Within r2SCAN, an O atom (bonded to 2 In and 2 Zn; 3.35 Å from the defect) at an O vacancy (charge 0; the missing O was bonded to 2 In and 1 Zn; nearest metals In at 1.6 Å, Zn at 1.6 Å, In at 2.1 Å, Zn at 2.9 Å and Zn at 3.2 Å) in amorphous InZnO_x (In/Zn = 1/2) (remark: not checked against measurements; a learned potential made the glass; with the core hole its sign may differ) is found to have an initial-state O 1s binding-energy shift (relative to its element's mean in the defect-free film) of -0.07 eV and an initial-state O 1s binding-energy shift (relative to the same atom without the defect) of -0.01 eV.